Calculated properties

Mg2Hg4S5Se (P3m1) / GGA-PBE (remark: doubtful: the gap is so narrow that the bands may be inverted) / hole mass (harmonic mean over directions): 0.145 m_e
high quartz (SiO2), +4.5% [1-100] uniaxial strain / GGA-PBE (remark: doubtful) / hole mass (harmonic mean over directions): 2.696 m_e
Ag5PS4I2 (Amm2) / GGA-PBE / hole mass (harmonic mean over directions): 0.921 m_e
Sr2HfTiO6 (Pmm2) / GGA-PBE (remark: doubtful) / hole mass (harmonic mean over directions): 1.391 m_e